Within r2SCAN+rVV10 with HSE06 band edges, Ta6S(001) (C2/c) on a Ca2SiO4(100) (Pnma) substrate (remark: this method failed a lab check: a barrier's change between two metals on one substrate) is found to have an electron barrier of 1.20 eV and a hole barrier of 4.73 eV.